| Formula | Theory | Remark | Result |
|---|---|---|---|
| amorphous Hf80Nb20 oxide | r2SCAN+rVV10 | a learned potential made the glass | density 8.477 g/cm³; Young's modulus 139 GPa; mean coordination of the cations 6.47; mean bond length 2.089 Å; formation energy -3.54 eV/atom |
| amorphous Co₇₀Nb₁₈B₁₂ | r²SCAN | a learned potential made the glass | density 8.605 g/cm³; mean coordination 12.2; mean bond length 2.528 Å; formation energy 0.0180 eV/atom |